DFT results

With DFT-PBEsol, we obtain for InAlGaN3 in Cc a mh* (harmonic average over directions) of 0.452 mₑ, a polycrystalline shear modulus in the Voigt-Reuss-Hill approximation of 89.84 GPa, a VRH Young's modulus of 230.0 GPa, a highest zone-center phonon frequency of the computed cell of 690.8 cm-1, a mixing energy relative to InAl₂N₃ and InGa₂N₃ in the Cmc21 structure of 1.476 meV atom⁻¹ and a polycrystalline Poisson's ratio ν (Hill average) of 0.280. With DFT-PBEsol, we obtain for a substitutional Br impurity at the I site (BrI) in LiCu₃I₄ in P4̄3m (site fraction 1/16) a lattice parameter a of 6.000 angstrom, an avg. dopant–NN distance (4 neighbors) of 2.484 angstrom and a relative variation of the volume per atom of -1.286 %. With DFT-r2SCAN, we obtain for a substitutional P impurity at the S site (PS) (site 1 of 3) in TaWS₃Se in P3m1 (16.7% P doping) a density of states within about 0.4 eV of the Fermi energy of 0.231 states/eV per atom. Calculations on a substitutional Ti impurity at the In site (TiIn) (4-fold site) in In₂CS in P3m1 (+1% biaxial strain in the (0001) plane (indexed on the ordered cell), 1 in 18) with DFT-PBE yield a highest spin moment of any atom of 0.628 Bohr magnetons. Calculations on a (100) slab of LuInO₃ in C2/m (17.5 Å thick film) with DFT-PBE yield a nearest-neighbor distance averaged over all atoms of 2.149 angstrom, a film thickness (nucleus to nucleus) of 16.09 angstrom and a shortest interatomic distance of 2.058 angstrom. Calculations on the (010) surface of Fe2Ni3Al5 in C2/m (7.9 Å film) with DFT-PBEsol (remark: doubtful) yield a surface energy per unit area of 2.2 J m-2. Calculations on Be₂Zn₃SeSTe₃ in Pm with DFT-PBE yield a crystallographic density Dx of 4.942 g/cc, a nearest-neighbor distance averaged over all atoms of 2.385 angstrom, a lattice parameter a of 7.039 angstrom, a b-axis length of 4.076 angstrom, a lattice parameter c of 16.75 angstrom and a ∠(a, c) of the conventional cell of 98.00 degrees. Calculations on a (100) slab of bronze-phase titanium dioxide (17.6 Å thick film) with DFT-PBE yield a surface energy per unit area of 0.7 J m-2. Measurements on TiO2 (rutile, P42/mnm) find a mean surface energy of 2.2 J/m² (anhydrous surface). With DFT-r2SCAN, we obtain for a (112̄0) slab of PbCdTe₂ in R3̄m (4.4 Å thick film) a CBM depth below vacuum of 3.8 eV. With DFT (LDA), we obtain for Fe substituting for Mo (site 3 of 4) in Mo4S5Se3 in P3m1 (8.33% Fe) (remark: doubtful) a total magnetic moment per cell of 2 Bohr magnetons and a highest spin moment of any atom of 1.268 Bohr magnetons. With LAK, we obtain for Ge₃Si₂C in P3m1 a density of states within about 0.4 eV of the Fermi energy of 0.082 states/eV per atom. With DFT-r2SCAN, we obtain for a substitutional Cs impurity at the Ba site (CsBa) in BaFe₂PAs in I4mm (site fraction 1/5) a lattice parameter a of 3.834 angstrom, a lattice parameter c of 12.91 angstrom, an avg. dopant–NN distance (22 neighbors) of 3.695 angstrom and a relative variation of the volume per atom of 2.073 %. With PW91, we obtain for a (101̄0) slab of LiAg in P6₃/mmc (5.1 Å thick film) a vacuum work function of 3.2 eV. Calculations on a (112̄0) slab of Ga₂PSb in R3m (6.1 Å thick film) with DFT (LDA) yield a vacuum work function of 5.1 eV. With rev-vdW-DF2, we obtain for a neutral W vacancy (VW) (next to 6 Te) in W₂Mo₂Se₃Te₅ in P3m1 (36-atom host supercell) a mean outward displacement of first-shell atoms from the defect site of -0.093 angstrom and a maximum host-atom displacement of 0.111 angstrom. With DFT (LDA), we obtain for CaMgCo4O8 in Amm2 a crystallographic density Dx of 5.904 g/cc, a nearest-neighbor distance averaged over all atoms of 1.899 angstrom, a lattice parameter a of 9.293 angstrom, a b-axis length of 2.833 angstrom, a lattice parameter c of 9.148 angstrom and an average distance from Ca to its 8 nearest neighbors of 2.340 angstrom.